Computed values

BiNaRb2 in No. 194 by PET-MAD-S 1.6 (machine-learned potential) → bulk modulus 11 GPa